Computed values

Compound, System, Functional, Remark, Core-level Ti 2p3/2 binding-energy shift (relative to Ti bonded to 4 Cl in gaseous TiCl4) [eV]
"fluorinated wurtzite ZnO(10-10), with 11.9 F per nm²", "Ti atom (in Cl3Ti; bonded to 3 Cl, and to O and F of the surface) of reacted TiCl4 (split into Cl3Ti (on F, O and Zn) and Cl (on Zn)), coverage 0.75 per nm²", PBEsol ΔSCF on r2SCAN+rVV10 geometries, "not checked against measurements; the surface is metastable, as it has a lower form; other products may be lower; less sure, as electrons probably drifted into a level that the hole pulls down; less sure for a transition metal in a compound", -0.24